Computed values

near-interface N vacancy complexed with 2 H atoms at Si₃N₄/Si(001), d_int = 0.3 Å (in a-Si₃N₄, from interface #1)
functional: HISS
remark: one site in one model; shallow levels aren't counted
thermodynamically stable charge state with the Fermi level at the Si valence band maximum: 1 e
charge state of lowest formation energy at the Si conduction band minimum: -1 e